Calculated properties

r2SCAN+U and HSE06 gives GaCrWO6 (P42nm) (remark: signs depend on the cell's orientation) a piezoelectric matrix element d15 (strain-charge form) of -2.1 pC/N, a piezoelectric matrix element d31 (strain-charge form) of -0.3 pC/N and a piezoelectric matrix element d33 (strain-charge form) of 0.2 pC/N.
r2SCAN+U and HSE06 predicts that Fe2CuAgO4 (P-6m2, #187) (remark: signs depend on the cell's orientation) has a piezoelectric matrix element d22 (strain-charge form) of 0.0 pC/N.
r2SCAN+U and HSE06 predicts that CuNi2TeO6 (P1) (remark: signs depend on the cell's orientation) has a piezoelectric matrix element d21 (strain-charge form) of 0.8 pC/N, a piezoelectric matrix element d22 (strain-charge form) of -0.9 pC/N, a piezoelectric matrix element d23 (strain-charge form) of -0.7 pC/N, a piezoelectric matrix element d24 (strain-charge form) of 0.7 pC/N, a piezoelectric matrix element d25 (strain-charge form) of -1.6 pC/N and a piezoelectric matrix element d26 (strain-charge form) of -0.7 pC/N.
DFT-r2SCAN gives In2CuAgS4 (I-42m, #121) (remark: signs depend on the cell's orientation) a piezoelectric matrix element d14 (strain-charge form) of -10.2 pC/N and a piezoelectric matrix element d36 (strain-charge form) of -6.5 pC/N.
DFT-r2SCAN predicts that GaInMgF6 (P312, #149) (remark: signs depend on the cell's orientation) has a piezoelectric matrix element d14 (strain-charge form) of -0.5 pC/N and a piezoelectric matrix element d22 (strain-charge form) of -2.8 pC/N.
r2SCAN+rVV10 and r2SCAN gives NbSeO5 (P1) (remark: signs depend on the cell's orientation) a piezoelectric matrix element d21 (strain-charge form) of 1.8 pC/N, a piezoelectric matrix element d22 (strain-charge form) of 9.3 pC/N, a piezoelectric matrix element d23 (strain-charge form) of 1.6 pC/N, a piezoelectric matrix element d24 (strain-charge form) of -5.1 pC/N, a piezoelectric matrix element d25 (strain-charge form) of 4.5 pC/N and a piezoelectric matrix element d26 (strain-charge form) of 11.1 pC/N.
r2SCAN+rVV10 and r2SCAN predicts that In4Cu3AgTe8 (P1, #1) (remark: signs depend on the cell's orientation) has a piezoelectric matrix element d21 (strain-charge form) of 0.0 pC/N, a piezoelectric matrix element d22 (strain-charge form) of 0.0 pC/N, a piezoelectric matrix element d23 (strain-charge form) of 0.1 pC/N, a piezoelectric matrix element d24 (strain-charge form) of 0.0 pC/N, a piezoelectric matrix element d25 (strain-charge form) of -1.3 pC/N and a piezoelectric matrix element d26 (strain-charge form) of 1.2 pC/N.
r2SCAN+rVV10 and r2SCAN gives Sb2TeSe2 (R3m, #160) (remark: signs depend on the cell's orientation) a piezoelectric matrix element d15 (strain-charge form) of -45.2 pC/N, a piezoelectric matrix element d22 (strain-charge form) of 27.1 pC/N, a piezoelectric matrix element d31 (strain-charge form) of 1.7 pC/N and a piezoelectric matrix element d33 (strain-charge form) of -17.4 pC/N.
DFT-r2SCAN gives In2Ag2SiS6 (Cc, #9) (remark: signs depend on the cell's orientation) a piezoelectric matrix element d31 (strain-charge form) of 0.0 pC/N, a piezoelectric matrix element d32 (strain-charge form) of 5.0 pC/N, a piezoelectric matrix element d33 (strain-charge form) of -7.5 pC/N and a piezoelectric matrix element d35 (strain-charge form) of -8.0 pC/N.
r2SCAN+rVV10 and r2SCAN gives Sr4SbPO (I4mm, #107) (remark: signs depend on the cell's orientation) a piezoelectric matrix element d15 (strain-charge form) of -2.3 pC/N, a piezoelectric matrix element d31 (strain-charge form) of -2.6 pC/N and a piezoelectric matrix element d33 (strain-charge form) of 9.3 pC/N.
r2SCAN+rVV10 and r2SCAN predicts that GaInZnSe3S (P1, #1) (remark: signs depend on the cell's orientation) has a piezoelectric matrix element d31 (strain-charge form) of 1.9 pC/N, a piezoelectric matrix element d32 (strain-charge form) of -1.7 pC/N, a piezoelectric matrix element d33 (strain-charge form) of -0.3 pC/N, a piezoelectric matrix element d34 (strain-charge form) of 0.7 pC/N, a piezoelectric matrix element d35 (strain-charge form) of 0.2 pC/N and a piezoelectric matrix element d36 (strain-charge form) of 7.5 pC/N.
r2SCAN+U and HSE06 gives SrLa2Fe2O7 (I4mm) (remark: signs depend on the cell's orientation) a piezoelectric matrix element d15 (strain-charge form) of -11.4 pC/N, a piezoelectric matrix element d31 (strain-charge form) of 3.5 pC/N and a piezoelectric matrix element d33 (strain-charge form) of -10.8 pC/N.
r2SCAN+U and HSE06 predicts that CoCuSrF6 (C2, #5) (remark: signs depend on the cell's orientation) has a piezoelectric matrix element d34 (strain-charge form) of -5.3 pC/N and a piezoelectric matrix element d36 (strain-charge form) of -17.7 pC/N.
r2SCAN+rVV10 and r2SCAN predicts that Ga2Cu2Te3Se (C2, #5) (remark: signs depend on the cell's orientation) has a piezoelectric matrix element d14 (strain-charge form) of -1.5 pC/N, a piezoelectric matrix element d16 (strain-charge form) of 2.0 pC/N, a piezoelectric matrix element d21 (strain-charge form) of 1.1 pC/N, a piezoelectric matrix element d22 (strain-charge form) of -0.4 pC/N, a piezoelectric matrix element d23 (strain-charge form) of -0.5 pC/N and a piezoelectric matrix element d25 (strain-charge form) of -1.9 pC/N.
DFT-r2SCAN predicts that ZnCaSrAsP (Cmc21, #36) (remark: signs depend on the cell's orientation) has a piezoelectric matrix element d15 (strain-charge form) of 4.3 pC/N, a piezoelectric matrix element d24 (strain-charge form) of 11.9 pC/N, a piezoelectric matrix element d31 (strain-charge form) of 1.6 pC/N, a piezoelectric matrix element d32 (strain-charge form) of 15.7 pC/N and a piezoelectric matrix element d33 (strain-charge form) of -24.8 pC/N.
DFT-r2SCAN gives Sr5Ca3Si4 (Pm) (remark: signs depend on the cell's orientation) a piezoelectric matrix element d11 (strain-charge form) of -2.0 pC/N, a piezoelectric matrix element d12 (strain-charge form) of 1.4 pC/N, a piezoelectric matrix element d13 (strain-charge form) of 1.9 pC/N, a piezoelectric matrix element d15 (strain-charge form) of 1.2 pC/N, a piezoelectric matrix element d24 (strain-charge form) of -5.3 pC/N and a piezoelectric matrix element d26 (strain-charge form) of 2.4 pC/N.
r2SCAN+U+rVV10 and HSE06 predicts that FeCO5 (P1, #1) (remark: signs depend on the cell's orientation) has a piezoelectric matrix element d21 (strain-charge form) of 3.3 pC/N, a piezoelectric matrix element d22 (strain-charge form) of 4.2 pC/N, a piezoelectric matrix element d23 (strain-charge form) of -5.6 pC/N, a piezoelectric matrix element d24 (strain-charge form) of 9.9 pC/N, a piezoelectric matrix element d25 (strain-charge form) of -0.7 pC/N and a piezoelectric matrix element d26 (strain-charge form) of -6.5 pC/N.
DFT-r2SCAN gives BaSnTeO6 (P312) (remark: signs depend on the cell's orientation) a piezoelectric matrix element d14 (strain-charge form) of 1.3 pC/N and a piezoelectric matrix element d22 (strain-charge form) of 1.9 pC/N.
DFT-r2SCAN gives B2CS (I-42d, #122) (remark: signs depend on the cell's orientation) a piezoelectric matrix element d14 (strain-charge form) of 3.5 pC/N and a piezoelectric matrix element d36 (strain-charge form) of 3.4 pC/N.
DFT-r2SCAN gives GaDy3O6 (Cmc21, #36) (remark: signs depend on the cell's orientation) a piezoelectric matrix element d15 (strain-charge form) of 6.2 pC/N, a piezoelectric matrix element d24 (strain-charge form) of 3.5 pC/N, a piezoelectric matrix element d31 (strain-charge form) of -0.2 pC/N, a piezoelectric matrix element d32 (strain-charge form) of -1.1 pC/N and a piezoelectric matrix element d33 (strain-charge form) of 1.2 pC/N.
DFT-r2SCAN predicts that HfMgO3 (R3c, #161) (remark: signs depend on the cell's orientation) has a piezoelectric matrix element d15 (strain-charge form) of 6.2 pC/N, a piezoelectric matrix element d22 (strain-charge form) of 2.0 pC/N, a piezoelectric matrix element d31 (strain-charge form) of -1.5 pC/N and a piezoelectric matrix element d33 (strain-charge form) of -0.2 pC/N.
DFT-r2SCAN predicts that SrBPO5 (P3121, #152) (remark: signs depend on the cell's orientation) has a piezoelectric matrix element d11 (strain-charge form) of 1.9 pC/N and a piezoelectric matrix element d14 (strain-charge form) of -1.9 pC/N.
DFT-r2SCAN predicts that Mg2AlTaN4 (Pmn21) (remark: signs depend on the cell's orientation) has a piezoelectric matrix element d15 (strain-charge form) of 2.5 pC/N, a piezoelectric matrix element d24 (strain-charge form) of 2.4 pC/N, a piezoelectric matrix element d31 (strain-charge form) of 5.1 pC/N, a piezoelectric matrix element d32 (strain-charge form) of 6.1 pC/N and a piezoelectric matrix element d33 (strain-charge form) of -15.3 pC/N.
r2SCAN+U and HSE06 gives MgV5O10 (P1) (remark: signs depend on the cell's orientation) a piezoelectric matrix element d21 (strain-charge form) of 1.2 pC/N, a piezoelectric matrix element d22 (strain-charge form) of 2.6 pC/N, a piezoelectric matrix element d23 (strain-charge form) of -0.3 pC/N, a piezoelectric matrix element d24 (strain-charge form) of -1.3 pC/N, a piezoelectric matrix element d25 (strain-charge form) of 0.0 pC/N and a piezoelectric matrix element d26 (strain-charge form) of 4.1 pC/N.
r2SCAN+rVV10 and r2SCAN gives SnGe3S4 (Pm, #6) (remark: signs depend on the cell's orientation) a piezoelectric matrix element d31 (strain-charge form) of 1.8 pC/N, a piezoelectric matrix element d32 (strain-charge form) of -0.2 pC/N, a piezoelectric matrix element d33 (strain-charge form) of 9.1 pC/N and a piezoelectric matrix element d35 (strain-charge form) of -1.3 pC/N.
DFT-r2SCAN predicts that chalcopyrite GaCuS2 (I-42d, #122) (remark: signs depend on the cell's orientation) has a piezoelectric matrix element d14 (strain-charge form) of 1.4 pC/N and a piezoelectric matrix element d36 (strain-charge form) of 1.6 pC/N.
DFT-r2SCAN gives AlScCO (P63mc, #186) (remark: signs depend on the cell's orientation) a piezoelectric matrix element d15 (strain-charge form) of -2.0 pC/N, a piezoelectric matrix element d31 (strain-charge form) of -2.2 pC/N and a piezoelectric matrix element d33 (strain-charge form) of 5.2 pC/N.
r2SCAN and HSE06 gives EuAl3B4O12 (C2, #5) (remark: signs depend on the cell's orientation) a piezoelectric matrix element d14 (strain-charge form) of 40.1 pC/N, a piezoelectric matrix element d16 (strain-charge form) of 2.5 pC/N, a piezoelectric matrix element d21 (strain-charge form) of -8.0 pC/N, a piezoelectric matrix element d22 (strain-charge form) of 9.1 pC/N, a piezoelectric matrix element d23 (strain-charge form) of -1.1 pC/N and a piezoelectric matrix element d25 (strain-charge form) of 7.4 pC/N.
r2SCAN+rVV10 and r2SCAN predicts that In2ZnTe2S2 (P1, #1) (remark: signs depend on the cell's orientation) has a piezoelectric matrix element d21 (strain-charge form) of 1.5 pC/N, a piezoelectric matrix element d22 (strain-charge form) of -1.1 pC/N, a piezoelectric matrix element d23 (strain-charge form) of -0.4 pC/N, a piezoelectric matrix element d24 (strain-charge form) of 2.1 pC/N, a piezoelectric matrix element d25 (strain-charge form) of 6.7 pC/N and a piezoelectric matrix element d26 (strain-charge form) of 1.1 pC/N.
DFT-r2SCAN predicts that Nd(HCO2)3 (R3m, #160) (remark: signs depend on the cell's orientation) has a piezoelectric matrix element d15 (strain-charge form) of -7.3 pC/N, a piezoelectric matrix element d22 (strain-charge form) of 4.1 pC/N, a piezoelectric matrix element d31 (strain-charge form) of 0.4 pC/N and a piezoelectric matrix element d33 (strain-charge form) of -3.1 pC/N.
r2SCAN+rVV10 and r2SCAN gives Zn2Cd3TeSe4 (Imm2, #44) (remark: signs depend on the cell's orientation) a piezoelectric matrix element d15 (strain-charge form) of 5.0 pC/N, a piezoelectric matrix element d24 (strain-charge form) of -5.4 pC/N, a piezoelectric matrix element d31 (strain-charge form) of 1.7 pC/N, a piezoelectric matrix element d32 (strain-charge form) of -2.0 pC/N and a piezoelectric matrix element d33 (strain-charge form) of 0.9 pC/N.
DFT-r2SCAN predicts that RhNbGe (F-43m, #216) (remark: signs depend on the cell's orientation) has a piezoelectric matrix element d14 (strain-charge form) of -1.3 pC/N.